DFT results

At the PET-OMat-S (machine-learned potential) level, CuHfSn [P63/mmc] shows a heat of formation of -0.2 eV/atom.
At the PBEsol level, CuF6Rh [P-31c] shows a heat of formation of -1.5 eV/atom.
At the PET-OMAD-S (machine-learned potential) level, InGa3N2As2 [Cmm2] shows a heat of formation of -0.1 eV/atom.
According to vdW-DF2, BaSn6 [Cmcm] (remark: doubtful: it includes the strain energy of another functional's geometry) has a heat of formation of -0.1 eV/atom.
At the r2SCAN-L level, Cu7Tl [Fm-3m] shows a heat of formation of 0.2 eV/atom.
At the MACE-MPA-0 (machine-learned potential) level, GaNi2S3 [Cm] shows a heat of formation of -0.5 eV/atom.
At the PET-MAD-S 1.6 (machine-learned potential) level, AlCLu [Cmcm] shows a heat of formation of -0.6 eV/atom.
According to vdW-DF-cx, As5Ga6InSb2 [Imm2] (remark: doubtful: it includes the strain energy of another functional's geometry) has a heat of formation of -0.2 eV/atom.